With r²SCAN+rVV10 with HSE06 band edges, we obtain for a Pt5Se4(001)/cubic GaN(110) stack (remark: this method failed a lab check: a barrier's change between two metals on one substrate) an n-type barrier height of 1.53 eV and a p-type barrier height of 1.48 eV.
Calculations on tetragonal YSi2(101) deposited on MgSiN2(100) with r²SCAN+rVV10 (remark: this method failed a lab check: work of separation) yield a work of separation W_sep of 1.88 J/m².